Computed values

YbHgSn (P63mc), (10-10) surface, ending in HgSn over 2 Yb; DFT (r2SCAN); surface energy: 0.96 J/m2
Y-Nb-Al compound YNb2Al4 (I4/mmm), (101) facet, outermost layer half a layer of Y, subsurface Nb; DFT (r2SCAN); surface energy: 1.87 J/m2